Computed values

Crystal  System  Theory  Remark  Shorter reacting Si-O distance at the transition state [Å]  Longer active Si-O distance in the transition state [Å]  TS Hf–O distance (reacting, shortest of 3) [Å]  Longest reacting Hf–O distance at the TS (of 3) [Å]
amorphous SiO2 with 4.1 OH per nm²  reaction O-[C4H12NSi]* + Hf(NO3)4 → O-Hf(NO3)3* + [C4H12NSi]NO3 at a full inhibitor layer of bis(dimethylamino)dimethylsilane (bound by SiMe2(NMe2)2 + H* → SiC4H12N* + C2H7N; 2.1 per nm²), less one molecule per cell,, 1.45 nm² cell  r2SCAN+rVV10  one patch of a glass that a learned potential made; the reference layer relaxed to a lower form; the slab has a lower form  2.06  2.12  2.26  2.35